DFT results

r2SCAN+rVV10 gives the reaction O-H* + MoF6 → O-MoF5* + HF (with that O pulled off the surface) on OH-covered m-HfO2(-111) (terminal hydroxyls: 2.3 nm⁻², bridging hydroxyls: 2.3 nm⁻²) (1.31 nm² cell) (remark: this method missed its lab check on barriers; a lower path may exist) an energy of the transition state with respect to the separated reactants of -1.99 eV. r2SCAN+rVV10 predicts that the reaction Hf(NMe2)4 → Hf(NMe2)3* + NMe2* (Hf(NMe2)4 = tetrakis(dimethylamido)hafnium) at a full inhibitor layer of (dimethylamino)trimethylsilane (bound by SiMe3(NMe2) → SiC5H14N* + H*; 2.7 per nm²) on clean CoSi2(111) terminated by a Si-Co-Si trilayer (1.10 nm² cell) (remark: not checked against measurements; a surface atom is drawn up, over an unknown barrier; from a constrained structure, not a true saddle) has an energy of the transition state with respect to the separated reactants of 3.12 eV, an activation barrier from the adsorbed state of 3.87 eV and a transition-state destabilization by the inhibitor (positive if raised), inhibited minus uninhibited surface at their respective best sites of 6.43 eV. ωB97M-V//r2SCAN+rVV10 gives the reaction N-H* + Hf(NMe2)4 → N-Hf(NMe2)3* + HNMe2 (Hf(NMe2)4 = tetrakis(dimethylamido)hafnium) at a full inhibitor layer of 1,2-ethanedithiol (bound by ethanedithiol + NH2* → C2H5S2* + NH3; 3.4 per nm²) on non-crystalline Si3N4 with 4.3 surface NH2 and 4.3 surface NH per square nanometer (1.16 nm² cell) (remark: not checked against measurements; an unconfirmed saddle; its edge-sharing tetrahedra may be unusually reactive; one patch of a glass that a learned potential made; the reference layer relaxed to a lower form; the slab has a lower form) an energy of the transition state with respect to the separated reactants of 1.10 eV, an activation barrier from the adsorbed state of 2.01 eV and a transition-state destabilization by the inhibitor (positive if raised), inhibited minus uninhibited surface at their respective best sites of 2.09 eV. rev-vdW-DF2//r2SCAN+rVV10 predicts that the reaction TiI4 → TiI3* + I* at a full inhibitor layer of butanethiol (bound by BuSH → C4H9S* + ½ H2; 5.6 per nm²), less one molecule per cell, on clean TiN(100) surface (1.78 nm² cell) (remark: not checked against measurements; the inhibitors move aside, over an unknown barrier; the reference layer relaxed to a lower form) has an energy of the transition state with respect to the separated reactants of 1.00 eV, an activation barrier from the adsorbed state of 1.51 eV, a transition-state destabilization by the inhibitor (positive if raised), inhibited minus uninhibited surface at their respective best sites of 4.10 eV and an E(adsorbed products) − E(separated reactants) of 0.49 eV. r2SCAN+rVV10 predicts that the reaction O-H* + Si(nPr)Cl3 → O-Si(nPr)Cl2* + HCl (Si(nPr)Cl3 = trichloro(propyl)silane) on a-Al2O3 (7.2 OH/nm²) (1.11 nm² cell) (remark: this method missed its lab check on barriers; a lower path may exist; an adduct forms first, over the path's highest saddle; one patch of a glass that a learned potential made; other bonds change too; the slab has a lower form) has a transition-state energy (relative to the separated reactants, after an earlier step) of -0.78 eV. r2SCAN+rVV10 gives the reaction [C8H17O3P]H* + Hf(NMe2)4 → [C8H17O3P]Hf(NMe2)3* + HNMe2 (Hf(NMe2)4 = tetrakis(dimethylamido)hafnium) at a full inhibitor layer of octylphosphonic acid (bound by OctPO3H2 + OH* → PC8H18O3* + H2O; 4.1 per nm²), less one molecule per cell, on a-SiO2 (4.1 OH/nm²) (1.45 nm² cell) (remark: not checked against measurements; a higher saddle may lie on the way; an unconfirmed saddle; one patch of a glass that a learned potential made; the reference layer relaxed to a lower form; the slab has a lower form) an energy of the transition state with respect to the separated reactants of -0.49 eV and an activation barrier from the adsorbed state of 0.36 eV. optB88-vdW//r2SCAN+rVV10 gives the reaction [C4H9S]* + TaCl5 → Cl* + [C4H9S]TaCl4 at a full inhibitor layer of butanethiol (bound by BuSH → C4H9S* + ½ H2; 6.1 per nm²) on clean W(110) surface (1.48 nm² cell) (remark: not checked against measurements; from a constrained structure, not a true saddle) an energy of the transition state with respect to the separated reactants of 3.12 eV and an activation barrier from the adsorbed state of 3.91 eV. r2SCAN+rVV10 predicts that the reaction [C2H4S2]H* + Ru(EtCp)2 → [C2H4S2]Ru(EtCp)* + EtCpH (Ru(EtCp)2 = bis(ethylcyclopentadienyl)ruthenium) at a full inhibitor layer of 1,2-ethanedithiol (bound by ethanedithiol → C2H5S2* + ½ H2; 6.1 per nm²), less one molecule per cell, on clean Cu(111) surface (1.48 nm² cell) (remark: not checked against measurements; a higher saddle may lie on the way; an unconfirmed saddle; the reference layer relaxed to a lower form) has an energy of the transition state with respect to the separated reactants of 0.62 eV and an activation barrier from the adsorbed state of 1.45 eV. rev-vdW-DF2//r2SCAN+rVV10 gives the reaction O-[C6H11]* + Hf(NMe2)4 → O-Hf(NMe2)3* + [C6H11]NMe2 (Hf(NMe2)4 = tetrakis(dimethylamido)hafnium) at a full inhibitor layer of 3-hexyne (bound by hexyne + H* → C6H11*; 2.7 per nm²), less one molecule per cell, on amorphous MoO3, OH coverage 4.1 nm⁻² (native MoOx model) (1.46 nm² cell) (remark: not checked against measurements; from a constrained structure, not a true saddle; its electronic state is in doubt; one patch of a glass that a learned potential made) an energy of the transition state with respect to the separated reactants of 0.46 eV and an activation barrier from the adsorbed state of 1.40 eV. rev-vdW-DF2//r2SCAN+rVV10 gives the reaction [C4H9S]* + MoO2Cl2 → Cl* + [C4H9S]MoO2Cl at a full inhibitor layer of butanethiol (bound by BuSH → C4H9S* + ½ H2; 5.7 per nm²), less one molecule per cell, on ruthenium (0001) surface with an ordered (2×2) oxygen adlayer in hcp hollows at 1/4 monolayer coverage (1.76 nm² cell) (remark: not checked against measurements; the reference layer relaxed to a lower form; the top may be a constrained point on the way into the layer) an energy of the transition state with respect to the separated reactants of 0.21 eV. rev-vdW-DF2//r2SCAN+rVV10 predicts that the reaction Mo(PhEt)2 → C16H19Mo* + H* (by C-H scission, on the surface's metal atoms; Mo(PhEt)2 = bis(ethylbenzene)molybdenum) on bare TaN(100), cubic phase, distorted (1.54 nm² cell) (remark: r2SCAN+rVV10 missed its lab check on barriers; a higher saddle may lie on the way; a structure isn't fully relaxed; its electronic state is in doubt; the ideal slab's distortion is peculiar to this cell) has an energy of the transition state with respect to the separated reactants of -0.65 eV. optB88-vdW//r2SCAN+rVV10 predicts that the reaction [O]* + Mo(cht)(CO)3 → [O]Mo(cht)(CO)2* + CO (Mo(cht)(CO)3 = tricarbonyl(cycloheptatriene)molybdenum) at a full inhibitor layer of acetic acid (bound by AcOH → C2H3O* + O* + ½ H2; 3.9 per nm²) on clean Mo(110) surface (1.54 nm² cell) (remark: not checked against measurements; from a constrained structure, not a true saddle) has an energy of the transition state with respect to the separated reactants of 0.45 eV and an activation barrier from the adsorbed state of 1.39 eV. rev-vdW-DF2//r2SCAN+rVV10 gives the reaction Ru(acac)2(CO)2 → Ru(acac)2(CO)* + CO* (Ru(acac)2(CO)2 = bis(acetylacetonato)dicarbonylruthenium) on clean Pt(111) surface (1.67 nm² cell) (remark: r2SCAN+rVV10 missed its lab check on barriers; its electronic state is in doubt) an energy of the transition state with respect to the separated reactants of -1.47 eV. r2SCAN+rVV10 gives the reaction O-H* + Mo(PhEt)2 → O-Mo(PhEt)(PhEt·H)* (Mo(PhEt)2 = bis(ethylbenzene)molybdenum) on W native oxide, modeled as a-WO3 with 4.1 OH/nm² (1.46 nm² cell) (remark: this method missed its lab check on barriers; a lower path may exist; a spin crossing wasn't calculated; one patch of a glass that a learned potential made; the path was followed in a higher electronic state) an energy of the transition state with respect to the separated reactants of -0.63 eV. HSE06-D3(BJ)//r2SCAN+rVV10 predicts that the reaction Si-H* + Ru(tmm)(CO)3 → Si-Ru(CO)3(tmm·H)* (Ru(tmm)(CO)3 = tricarbonyl(trimethylenemethane)ruthenium) at a full inhibitor layer of butanethiol (bound by BuSH + NH2* → C4H9S* + NH3; 3.4 per nm²) on Si(100)-(2×1), with one NH2 and one H on each dimer, and every NH2 on the same side of the row (1.18 nm² cell) (remark: not checked against measurements; an unconfirmed saddle) has an energy of the transition state with respect to the separated reactants of 1.47 eV, an activation barrier from the adsorbed state of 1.95 eV and a transition-state destabilization by the inhibitor (positive if raised), inhibited minus uninhibited surface at their respective best sites of 0.29 eV. optB88-vdW//r2SCAN+rVV10 predicts that the reaction MoO2Cl2 → MoO2Cl* + Cl* at a full inhibitor layer of butanethiol (bound by BuSH → C4H9S* + H*; 4.4 per nm²), less one molecule per cell, on NiSi(010) without adsorbates, in the Pnma convention that takes b as the shortest axis (1.13 nm² cell) (remark: not checked against measurements; from a constrained structure, not a true saddle; the reference layer relaxed to a lower form; the slab has a lower form; the top may be a constrained point on the way into the layer) has an energy of the transition state with respect to the separated reactants of -0.53 eV and a transition-state destabilization by the inhibitor (positive if raised), inhibited minus uninhibited surface at their respective best sites of 1.29 eV. rev-vdW-DF2//r2SCAN+rVV10 predicts that the reaction Ru(tmm)(CO)3 → C7H5O3Ru* + H* (by C-H scission; Ru(tmm)(CO)3 = tricarbonyl(trimethylenemethane)ruthenium) at a full inhibitor layer of aniline (bound by aniline → C6H6N* + ½ H2; 3.0 per nm²), less one molecule per cell, on clean Rh(111) surface (0.99 nm² cell) (remark: not checked against measurements; its electronic state is in doubt; r2SCAN+rVV10's magnetism here may be an artefact) has an energy of the transition state with respect to the separated reactants of 0.12 eV, an activation barrier from the adsorbed state of 0.76 eV, a transition-state destabilization by the inhibitor (positive if raised), inhibited minus uninhibited surface at their respective best sites of 2.99 eV and an E(adsorbed products) − E(separated reactants) of -0.52 eV. r2SCAN+rVV10 predicts that the reaction Ru(chd)(CO)3 → RuC9H8O3* (in which its C bonds to the surface's O; Ru(chd)(CO)3 = tricarbonyl(1,3-cyclohexadiene)ruthenium) on disordered RuO2 layer on Ru(0001), with 3.8 OH per nm² (a model of ruthenium's native oxide) (1.57 nm² cell) (remark: this method missed its lab check on barriers; one patch of a glass that a learned potential made) has an energy of the transition state with respect to the separated reactants of -0.68 eV. rev-vdW-DF2//r2SCAN+rVV10 gives the reaction O-H* + MoF6 → O-MoF5* + HF on GaN(0001) with 3/4 ML OH and 1/4 ML H2O on the top-layer Ga atoms (1.05 nm² cell) (remark: r2SCAN+rVV10 missed its lab check on barriers; a higher saddle may lie on the way; the polar slab has an unscreened field; the slab has a lower form) an energy of the transition state with respect to the separated reactants of -0.80 eV.